Simulation summary

CuAlTe$_2$ [I$\bar{4}$2d, #122], H interstitial defect
functional: the study of a defect (r²SCAN+rVV10, against HSE06's band edges)
defect formation energy for a midgap Fermi level, minimized over the allowed atomic chemical potentials: 1.28 eV